First-principles data

| formula | symmetry | system | theory | wavenumber of the lowest-lying optical phonon at the Brillouin zone centre (negative if imaginary) [cm⁻¹] |
|---|---|---|---|---|
| half-Heusler MgNiBi | - | 1 GPa | PBE | 151.4 |
| InAlAsSb | P3m1 | +0.5% [11-20] uniaxial strain | PET-OMat-S+D3(BJ) (machine-learned potential) | 35.00 |
| aluminum niobate (AlNbO4) | P-4m2 | - | r2SCAN | 14.02 |
| VSnS4 | Imma | - | PBE | -139.0 |
| Mg2AsCl | P3m1 | biaxially strained by +2.4% in the (0001) plane | MACE-MPA-0+D3(BJ) (machine-learned potential) | 80.03 |
| ScGa2Al3N6 | P3m1 | - | MACE-MPA-0 (machine-learned potential) | 67.75 |
| CuAuTe | Cmcm | - | PBEsol | 33.13 |
| Al7Mo | Pm-3 | - | PET-MAD-S 1.6 (machine-learned potential) | 130.8 |
| TiIn | P4/mmm | at the lattice parameters of TiAl | PBE | 213.1 |
| wurtzite mercury selenide | - | at the lattice parameters of CdSe | SevenNet-0 (machine-learned potential) | 15.50 |
| Li4TiCO6 | C2 | - | MACE-MPA-0 (machine-learned potential) | -56.44 |
| ZnCdGaIn3O8 | R3m | - | r2SCAN+D3(BJ) | 84.49 |